DFT results

HSE06-D3(BJ)//r²SCAN+rVV10 predicts that the reaction Sn (adatom) + Si (top layer) → Sn (top layer) + Si (adatom) (incorporation of an adatom) on adsorbate-free Si(001)-(2×1) strained biaxially by +3.0% in the surface plane (2.51 nm² cell) (remark: not checked against measurements; includes a rearrangement of the surface) has an incorporation energy, with negative values meaning that incorporation is favored of 0.00 eV. rev-vdW-DF2//r²SCAN+rVV10 predicts that the reaction Sb (adatom) + As (top layer) → Sb (top layer) + As (adatom) (incorporation of an adatom) on clean Si(001)-2x1, As top layer (2.36 nm² cell) (remark: not checked against measurements) has an incorporation energy, with negative values meaning that incorporation is favored of 0.34 eV.